DFT results

At the r2SCAN level, orthorhombic MoPt2 [Immm] shows a DOS within ~0.4 eV of EF of 0.571 states/eV per atom.
According to PBEsol, tetragonal Li2Cd2Ag [P4/n] (2/2 superlattice) has a DOS within ~0.4 eV of EF of 0.289 states/eV per atom.
At the LDA level, orthorhombic CrFeIrPt [Pmm2] (1/1 superlattice) (remark: not the ground state) shows a DOS within ~0.4 eV of EF of 1.499 states/eV per atom, a DOS spin polarization near EF of 4.07 % and a maximum site-projected spin moment of 2.787 μ_B.
At the r2SCAN level, orthorhombic SrCo2Ga [Pmmn] (remark: doubtful: the average over energy may be far from the value at the Fermi level itself, and can even change the other way) shows a DOS within ~0.4 eV of EF of 0.448 states/eV per atom.
At the TPSS level, B2 MoW [Pm-3m] (1 + 1 superlattice) shows a DOS within ~0.4 eV of EF of 0.533 states/eV per atom.
At the r2SCAN level, VCrW6 [Pmmm] (1 + 1 superlattice) shows a DOS within ~0.4 eV of EF of 0.440 states/eV per atom.
At the HSE06 level, Sc2Ag2Cu2InGa [P-4m2] (2 + 2 superlattice) shows a DOS within ~0.4 eV of EF of 0.282 states/eV per atom.
According to r2SCAN, tetragonal Mo2B [I4/mcm] has a DOS within ~0.4 eV of EF of 0.607 states/eV per atom.
According to PBEsol, Zr2NbVC2N2 [P2/m] (2 + 2 superlattice) has a DOS within ~0.4 eV of EF of 0.412 states/eV per atom.
At the optB88-vdW level, rhombohedral Hf4Ga2BC [R3m] (1/1 superlattice) shows a DOS within ~0.4 eV of EF of 0.553 states/eV per atom.
At the LAK level, orthorhombic Mg2Pd3Au3 [Pmm2] (1/1 superlattice) shows a DOS within ~0.4 eV of EF of 0.311 states/eV per atom.
At the LDA level, B2 VFe shows a DOS within ~0.4 eV of EF of 1.457 states/eV per atom, a DOS spin polarization near EF of 38.55 % and a maximum site-projected spin moment of 0.776 μ_B. When it is measured, the ordered moment is 0.91 μB (for Fe, ordered alloy, average Fe moment).